Calculated properties

| Compound | Space group | Method | Result | observed |
|---|---|---|---|---|
| orthorhombic BaAg2SnSe4 | I222 | r2SCAN+rVV10 | a-axis electron effective mass 0.19 m0; electron effective mass along [010] 0.29 m0; electron effective mass along the c axis 0.46 m0 | - |
| Sr2ScGaSe5 | Cmc21 | r2SCAN+rVV10 | a-axis electron effective mass 0.19 m0; electron effective mass along the c axis 0.38 m0; electron effective mass along [010] 2.3 m0 | - |
| orthorhombic SrMgSi | Pnma | r²SCAN | electron effective mass along [010] 0.13 m0; electron effective mass along the c axis 0.90 m0; a-axis electron effective mass 1.0 m0 | - |
| tetragonal Rb2ZnSnTe4 | I-42m | r2SCAN+rVV10 | ab-plane effective electron mass 0.35 m0; electron effective mass along the c axis 0.38 m0 | - |
| monoclinic Rb2PuSe3 | C2/m | r2SCAN+rVV10 | a-axis electron effective mass 5.1 m0; electron effective mass along [010] 14 m0 | - |
| trigonal K2Mg2Ge2O7 | P-31m | r²SCAN | ab-plane effective electron mass 0.41 m0; electron effective mass along the c axis 0.45 m0 | - |
| ThH2S | Pmmn | r²SCAN | electron effective mass along [010] 0.93 m0; electron effective mass along the c axis 0.95 m0; a-axis electron effective mass 1.3 m0 | - |
| orthorhombic Ca2TaN3 | Cmce | r²SCAN | a-axis electron effective mass 0.29 m0; electron effective mass along the c axis 0.58 m0; electron effective mass along [010] 1.3 m0 | - |
| RbSnMoF6 | Imma | r2SCAN+U | a-axis electron effective mass 0.77 m0; electron effective mass along the c axis 0.89 m0; electron effective mass along [010] 1.1 m0 | - |
| monoclinic Li3Ca2RuO6 | C2/m | r²SCAN | electron effective mass along [010] 12 m0; effective mass of electrons at an angle of 13° to the normal of the (100) plane 17 m0; electron effective mass along a direction 13° from [001] 42 m0 | - |
| trigonal Ag2Cr2TiS6 | P-31m | r²SCAN | ab-plane effective electron mass 1.1 m0; electron effective mass along the c axis 6.2 m0 | - |
| monoclinic La2AlVO6 | P21/c | r2SCAN+U | electron effective mass along [010] 1.4 m0; a-axis electron effective mass 2.3 m0 | - |
| tetragonal Ba4Bi2O | I4/mmm | r2SCAN+rVV10 | ab-plane effective electron mass 0.17 m0; electron effective mass along the c axis 0.85 m0 | - |
| kieserite-type MgSeO4·H2O | C2/c | r²SCAN | me* at 2° from the ab-plane normal 0.61 m0; effective electron mass m*e (⊥ to that direction) 0.54 m0 | - |
| tetragonal PtAlTaO6 | P42nm | r²SCAN | ab-plane effective electron mass 0.50 m0; electron effective mass along the c axis 0.97 m0 | - |
| monoclinic HfAs8O18 | C2/c | r²SCAN | electron effective mass along [010] 0.88 m0; electron effective mass along the c axis 2.7 m0; me* (⊥ bc) 48 m0 | - |
| monoclinic RaMn2O(PO4)2 | C2 | r2SCAN+U | a-axis electron effective mass 14 m0; electron effective mass along [010] 16 m0 | - |
| triclinic C7H10AgN3O3 | P-1 | r2SCAN+rVV10 | electron effective mass along a direction 3° from [001] 2.6 m0; effective electron mass at 22° to the [110] direction 12 m0; effective electron mass at 21° to the [1−10] direction 35 m0 | - |
| tetragonal ErPS4 | I41/acd | r²SCAN | ab-plane effective electron mass 1.8 m0; electron effective mass along the c axis 1.4 m0 | - |
| monoclinic K2LiPO4 | C2/m | r²SCAN | effective electron mass at 15° to the [101] direction 0.59 m0; effective electron mass m*e (⊥ to that direction) 0.51 m0 | - |
| tetragonal (NO)(BrF4) | I4cm | r2SCAN+rVV10 | ab-plane effective electron mass 2.8 m0; electron effective mass along the c axis 6.3 m0 | - |
| monoclinic SiO2 | Cc | r²SCAN | effective mass of electrons at an angle of 14° to the crystallographic a axis 0.56 m0; electron effective mass along [010] 0.56 m0; me* at 14° from the ab-plane normal 0.56 m0 | SiO2 (amorphous): electron mass 0.5 m_e (film, tunnelling effective mass, thermally grown thin oxide, Fowler-Nordheim tunnelling) |
| triclinic RuGe4P4 | P1 | r²SCAN | electron effective mass m* along a direction tilted 9° from the reciprocal axis b* 0.19 m0; effective electron mass at 19° to the [10−1] direction 0.27 m0; effective electron mass at 8° to the [101] direction 0.85 m0 | - |
| Rb2Pt3Se4 | Fmmm | r2SCAN+rVV10 | a-axis electron effective mass 0.43 m0; electron effective mass along the c axis 0.73 m0; electron effective mass along [010] 1.9 m0 | - |
| Zn2NiF6 | C2/m | r2SCAN+U | electron effective mass along [010] 8.0 m0 | - |
| tetragonal Cs2Ca2InCl7 | I4/mmm | r2SCAN+rVV10 | ab-plane effective electron mass 0.94 m0; electron effective mass along the c axis 3.1 m0 | - |
| Hf2ON2 | P1 | r²SCAN | effective electron mass at 8° to the [110] direction 0.61 m0; effective electron mass at 14° to the [011] direction 0.69 m0; effective electron mass at 11° to the [101] direction 0.90 m0 | - |
| monoclinic Na2In2B2P4O16(OH)2 | P21/c | r²SCAN | effective electron mass at 12° to the [10−1] direction 0.56 m0; electron effective mass along [010] 0.61 m0; effective electron mass at 23° to the [101] direction 0.63 m0 | - |
| monoclinic Eu(NO3)(OH)2 | P21 | r2SCAN+rVV10 | electron effective mass along [010] 31 m0 | - |
| rhombohedral MgNiF6 | R-3 | r2SCAN+U | ab-plane effective electron mass 14 m0; electron effective mass along the c axis 7.0 m0 | - |
| orthorhombic K2ZrSi3O9·H2O | P212121 | r²SCAN | a-axis electron effective mass 0.59 m0; electron effective mass along the c axis 0.65 m0; electron effective mass along [010] 0.67 m0 | - |
| monoclinic CsBa2VCl8 | P2/m | r2SCAN+U+rVV10 | electron effective mass along [010] 4.0 m0; a-axis electron effective mass 7.6 m0 | - |